DFT results

r2SCAN predicts that a neutral interstitial hydrogen atom in InWBa2O6 (Fm-3m, #225) (30-atom host supercell, chemical potentials taken from the elemental phases) has a defect formation energy of 2.02 eV.
LDA predicts that a neutral interstitial hydrogen atom in Al5InN5P (Cm, #8) (36-atom host supercell, chemical potentials taken from the elemental phases) (remark: doubtful: it includes the strain energy of another functional's geometry) has a defect formation energy of 1.47 eV.
rev-vdW-DF2 predicts that a neutral Zr vacancy in HfZrS3Te (P-3m1) (36-atom cell, from the pure elements) (remark: doubtful: it includes the strain energy of another functional's geometry) has a defect formation energy of 4.55 eV.
HSE06 predicts that a neutral tantalum vacancy defect (next to 7 Al, 5 Ni and 2 Ta) in Al6Ni3NbTa2 (Cm, #8) (36-atom host supercell, chemical potentials taken from the elemental phases) (remark: doubtful: it includes the strain energy of another functional's geometry) has a defect formation energy of 1.50 eV.
PBEsol predicts that a neutral arsenic-on-indium antisite defect in ordered In0.4Ga0.6As0.8Sb0.2 (I-4m2, #119) (30-atom host supercell, chemical potentials taken from the elemental phases) has a defect formation energy of 1.27 eV.
r2SCAN predicts that a neutral Cs vacancy in CsLaSTe (R3m) (28-atom cell, from the pure elements) has a defect formation energy of 3.09 eV.
r²SCAN+D3(BJ) gives a neutral antimony vacancy defect (site 2 of 3) in ScSb3Se4Te2 (P1, #1) (30-atom host supercell, chemical potentials taken from the elemental phases) a defect formation energy of 2.27 eV.
r2SCAN predicts that a neutral O interstitial in Y7Rh3 (P63mc) (40-atom cell, Y-rich) has a defect formation energy of -5.62 eV.